{"compound": "reaction Ti(CH3CH(CH3)O)3N* + H* → Ti(CH3CH(CH3)O)2N* + CH3CH(CH3)OH* on N/Ti-terminated TiN(100)", "method": "rev-vdW-DF2", "remark": "the saddle is only one stage's, and another may be higher; DFT didn't follow the whole path", "length of the breaking Ti-O bond in the transition state [Å]": 3.88, "O-H separation at the saddle point for the nascent bond [Å]": 0.99, "magnitude of the TS imaginary frequency with the slab atoms held fixed [cm^-1]": 59, "total net Bader charge of the adsorbed species in the TS geometry [e]": -0.90, "E_ZPE(TS) − E_ZPE(IS) [eV]": 0.16}